* V on Zr's site in amorphous Ni50Zr50, mean over sites: RPBE on r2SCAN geometries (remark: the same calculation in r2SCAN missed its lab check; a learned potential made the glass; only 1 site gave a value; sites were chosen for an easy hop of the host's atom) activation energy offset from zirconium self-diffusion by vacancy hopping (migration energy difference minus vacancy binding energy) 0.60 eV
* V substituted at the Zr position in non-crystalline Cu50Zr50, sample mean, one value per site: PBEsol on r2SCAN geometries (remark: the same calculation in r2SCAN missed its lab check; a learned potential made the glass; only 1 site gave a value; sites were chosen for an easy hop of the host's atom) activation energy offset from zirconium self-diffusion by vacancy hopping (migration energy difference minus vacancy binding energy) 0.81 eV